* U2Co3Si [P63/mmc]: r²SCAN electron occupation of the 6d subshell per uranium atom 3.1, barycentre of the filled part of the U 6d band referenced to the Fermi energy -3.03 eV, electron occupation of the 5f subshell per uranium atom 3.0, barycentre of the filled part of the U 5f band referenced to the Fermi energy -1.19 eV, electron occupation of the 3d subshell per cobalt atom 7.8, barycentre of the filled part of the Co 3d band referenced to the Fermi energy -2.06 eV
* YCuSb2 [P4/nmm]: r²SCAN electronic density of states at the Fermi level N(EF) 0.30 per eV per atom
* HfGeS3 [Pnma]: r2SCAN+rVV10 shifted to the HSE06 gap long-wavelength refractive index 2.78, high-frequency dielectric constant 7.71, RI at 589 nm 3.11, optical anisotropy Δn in the long-wavelength limit 0.186, birefringence at 589 nm 0.294, energy at which direct absorption first reaches 1 per micrometre 1.92 eV
* zirconium titanate [P2/c]: r²SCAN electric field gradient (EFG) Vzz at zirconium nuclei -7.06 ×10²¹ V/m², ηQ(Zr) 0.43, absolute value of eQV_zz/h at the zirconium nucleus 30.0 MHz, Zr NQR frequency ν_NQR (highest line) 8.72 MHz, electric field gradient (EFG) Vzz at titanium nuclei -6.05 ×10²¹ V/m², ηQ(Ti) 0.28